DFT results

formula  space group  theory  remark  enthalpy of mixing ΔH_mix from the Cc end members SbNO and AsNO [meV per atom]
Sb3AsN4O4  P1  DFT-LDA  doubtful: it includes the strain energy of another functional's geometry  -1.329